First-principles data

Formula, System, Theory, Remark, Stable charge across the gap of Si [e]
P≡Si3 in place of •Si≡Si3 near the (001) Si/HfSiO4 interface, "0.7 Å deep in Si, interface 1, top HfSiO4/Si(001) interface", HSE06, one site in one model; shallow levels aren't counted, 0.00
O vacancy with added NH near the interface of SiO2 on Si(001) (model 2), 0.8 Å on the silicon side of interface no. 1, HISS, one site in one model; shallow levels aren't counted, 0.00